Simulation summary

- Mo3V2 in P4/mmm, on the lattice of Mo3Cr2: BEEF-vdW density of states N(E) averaged over approximately E_F ± 0.2 eV 0.644 states/eV per atom